First-principles data

Task: estimate the r²SCAN+rVV10 result for the antipolar Pbca phase of Hf$_{0.5}$Zr$_{0.5}$O$_{2}$ with Y substituted on 12.5% of the cation sites and 3.12% of the O sites vacant for charge compensation (on a (111) polar-phase template at 0% epitaxial strain, in its own energetically favored orientation, one Hf$_{14}$Zr$_{14}$Y$_{4}$O$_{62}$ quasirandom configuration).
Answer: mean Bader charge of Y 2.25 e, mean Bader charge of Hf 2.72 e, mean Bader charge of Zr 2.68 e and mean Bader charge of O -1.36 e